First-principles data

r²SCAN run on stillwellite-type BaBPO5 finished: B/G = 1.91, longitudinal wave velocity = 6.01 km s⁻¹, transverse speed of sound = 3.34 km s⁻¹, average speed of sound = 3.72 km s⁻¹, Θ_D = 473 K, amorphous limit of the lattice thermal conductivity = 1.3 W m⁻¹ K⁻¹